Calculated properties

- ScNi2Rh [P4/mmm]: r²SCAN shear modulus μ 74.7 GPa, elastic modulus (E) 195 GPa, Poisson coefficient 0.31, volumetric mass density 8.27 g/cm³, bulk modulus −V(∂P/∂V) 168 GPa, A^U 0.97
- Sc3As2 [P4/m]: r²SCAN shear modulus μ 49.3 GPa, elastic modulus (E) 124 GPa, Poisson coefficient 0.26, volumetric mass density 4.57 g/cm³, bulk modulus −V(∂P/∂V) 84.3 GPa, A^U 0.04
- Nb5GeB2 [I4/mcm]: r²SCAN shear modulus μ 150 GPa, elastic modulus (E) 366 GPa, Poisson coefficient 0.22, volumetric mass density 8.04 g/cm³, bulk modulus −V(∂P/∂V) 221 GPa, A^U 0.05
- FeRh2Pt5 [Fmmm]: r²SCAN shear modulus μ 95.5 GPa, elastic modulus (E) 254 GPa, Poisson coefficient 0.33, volumetric mass density 17.5 g/cm³, bulk modulus −V(∂P/∂V) 245 GPa, A^U 0.58
- NiIr4 [R-3m]: r²SCAN shear modulus μ 201 GPa, elastic modulus (E) 502 GPa, Poisson coefficient 0.25, volumetric mass density 20.2 g/cm³, bulk modulus −V(∂P/∂V) 335 GPa, A^U 0.26
- Y3Ga3Si [Imm2]: r²SCAN shear modulus μ 58.8 GPa, elastic modulus (E) 142 GPa, Poisson coefficient 0.21, volumetric mass density 5.42 g/cm³, bulk modulus −V(∂P/∂V) 79.1 GPa, A^U 0.25
- AgTaO3 [P4/mbm]: r²SCAN shear modulus μ 99.6 GPa, elastic modulus (E) 255 GPa, Poisson coefficient 0.28, volumetric mass density 9.21 g/cm³, bulk modulus −V(∂P/∂V) 188 GPa, A^U 1.1; vs lab value: AgTaO3 (perovskite type): density = 9.244 g/cm³ (X-ray cell volume)
- NbV2Au2 [I4/mmm]: r²SCAN shear modulus μ 58.8 GPa, elastic modulus (E) 156 GPa, Poisson coefficient 0.32, volumetric mass density 12 g/cm³, bulk modulus −V(∂P/∂V) 146 GPa, A^U 0.84
- Ti2MoSn [Cmcm]: r²SCAN shear modulus μ 76.0 GPa, elastic modulus (E) 195 GPa, Poisson coefficient 0.29, volumetric mass density 7.52 g/cm³, bulk modulus −V(∂P/∂V) 151 GPa, A^U 0.32
- Ca2AuAl3 [P63/mmc]: r²SCAN shear modulus μ 51.2 GPa, elastic modulus (E) 124 GPa, Poisson coefficient 0.21, volumetric mass density 4.84 g/cm³, bulk modulus −V(∂P/∂V) 71.5 GPa, A^U 0.02
- SrCaAu2Ga2 [P-3m1]: r²SCAN shear modulus μ 28.3 GPa, elastic modulus (E) 73.3 GPa, Poisson coefficient 0.30, volumetric mass density 7.89 g/cm³, bulk modulus −V(∂P/∂V) 54.4 GPa, A^U 0.62
- Ba4YPt3O12 [C2/m]: r²SCAN shear modulus μ 39.9 GPa, elastic modulus (E) 107 GPa, Poisson coefficient 0.34, volumetric mass density 7.78 g/cm³, bulk modulus −V(∂P/∂V) 108 GPa, A^U 0.80
- ScRuAl [I4mm]: r²SCAN shear modulus μ 79.3 GPa, elastic modulus (E) 199 GPa, Poisson coefficient 0.26, volumetric mass density 5.85 g/cm³, bulk modulus −V(∂P/∂V) 134 GPa, A^U 0.33
- C17H14CuN3S [P-1]: r²SCAN+rVV10 shear modulus μ 6.9 GPa, elastic modulus (E) 18.0 GPa, Poisson coefficient 0.30, volumetric mass density 1.69 g/cm³, bulk modulus −V(∂P/∂V) 13.0 GPa, A^U 1.8
- CsH3PO3F [P21/c]: r²SCAN+rVV10 shear modulus μ 8.8 GPa, elastic modulus (E) 23.2 GPa, Poisson coefficient 0.32, volumetric mass density 3.24 g/cm³, bulk modulus −V(∂P/∂V) 20.9 GPa, A^U 1.3
- AlCrSnO6 [P42nm]: r²SCAN+U shear modulus μ 117 GPa, elastic modulus (E) 298 GPa, Poisson coefficient 0.28, volumetric mass density 5.39 g/cm³, bulk modulus −V(∂P/∂V) 221 GPa, A^U 1.1
- FeCrF6 [R-3]: r²SCAN+U shear modulus μ 42.6 GPa, elastic modulus (E) 91.7 GPa, Poisson coefficient 0.08, volumetric mass density 3.82 g/cm³, bulk modulus −V(∂P/∂V) 30.2 GPa, A^U 3.2
- Nb2BS MAX phase: r²SCAN shear modulus μ 126 GPa, elastic modulus (E) 309 GPa, Poisson coefficient 0.23, volumetric mass density 6.68 g/cm³, bulk modulus −V(∂P/∂V) 191 GPa, A^U 0.14
- PtAu5 [Cmmm]: r²SCAN shear modulus μ 25.6 GPa, elastic modulus (E) 73.2 GPa, Poisson coefficient 0.43, volumetric mass density 19.1 g/cm³, bulk modulus −V(∂P/∂V) 170 GPa, A^U 1.1
- LaTiPd6 [P4/mmm]: r²SCAN shear modulus μ 59.5 GPa, elastic modulus (E) 157 GPa, Poisson coefficient 0.32, volumetric mass density 10.3 g/cm³, bulk modulus −V(∂P/∂V) 147 GPa, A^U 0.09
- Y3Co4B4N3 [I4/mmm]: r²SCAN shear modulus μ 115 GPa, elastic modulus (E) 293 GPa, Poisson coefficient 0.27, volumetric mass density 6.47 g/cm³, bulk modulus −V(∂P/∂V) 215 GPa, A^U 0.21
- Ca3Pt3Cu [Cmcm]: r²SCAN shear modulus μ 31.3 GPa, elastic modulus (E) 83.3 GPa, Poisson coefficient 0.33, volumetric mass density 8.56 g/cm³, bulk modulus −V(∂P/∂V) 81.0 GPa, A^U 0.11
- Ni2SnSb [P-6m2]: r²SCAN shear modulus μ 59.7 GPa, elastic modulus (E) 155 GPa, Poisson coefficient 0.30, volumetric mass density 8.74 g/cm³, bulk modulus −V(∂P/∂V) 128 GPa, A^U 0.40
- K2VF5 [Immm]: r²SCAN+U shear modulus μ 17.7 GPa, elastic modulus (E) 46.6 GPa, Poisson coefficient 0.31, volumetric mass density 2.82 g/cm³, bulk modulus −V(∂P/∂V) 37.5 GPa, A^U 3.1
- Au4SnBi [F-43m]: r²SCAN shear modulus μ 15.1 GPa, elastic modulus (E) 43.3 GPa, Poisson coefficient 0.43, volumetric mass density 14.6 g/cm³, bulk modulus −V(∂P/∂V) 105 GPa, A^U 0.19
- LiPdGaO4 [Imma]: r²SCAN shear modulus μ 70.1 GPa, elastic modulus (E) 179 GPa, Poisson coefficient 0.28, volumetric mass density 5.57 g/cm³, bulk modulus −V(∂P/∂V) 133 GPa, A^U 0.29
- La6PdAg [I4/mmm]: r²SCAN shear modulus μ 15.7 GPa, elastic modulus (E) 41.0 GPa, Poisson coefficient 0.31, volumetric mass density 6.79 g/cm³, bulk modulus −V(∂P/∂V) 35.0 GPa, A^U 0.53
- BaGa4O7 [Pmn21]: r²SCAN shear modulus μ 27.2 GPa, elastic modulus (E) 67.0 GPa, Poisson coefficient 0.23, volumetric mass density 5.13 g/cm³, bulk modulus −V(∂P/∂V) 41.5 GPa, A^U 0.22
- Fe3ZnN [R-3m]: r²SCAN shear modulus μ 76.8 GPa, elastic modulus (E) 200 GPa, Poisson coefficient 0.30, volumetric mass density 7.38 g/cm³, bulk modulus −V(∂P/∂V) 166 GPa, A^U 0.13
- CuMnSbO6 [P42nm]: r²SCAN+U shear modulus μ 107 GPa, elastic modulus (E) 276 GPa, Poisson coefficient 0.28, volumetric mass density 6.09 g/cm³, bulk modulus −V(∂P/∂V) 211 GPa, A^U 1.9
- Ti5FeRu4 [P4/mmm]: r²SCAN shear modulus μ 111 GPa, elastic modulus (E) 283 GPa, Poisson coefficient 0.28, volumetric mass density 8.20 g/cm³, bulk modulus −V(∂P/∂V) 212 GPa, A^U 0.43
- BaAuTe2 [I-42d]: r²SCAN+rVV10 shear modulus μ 8.1 GPa, elastic modulus (E) 23.0 GPa, Poisson coefficient 0.41, volumetric mass density 7.50 g/cm³, bulk modulus −V(∂P/∂V) 40.3 GPa, A^U 10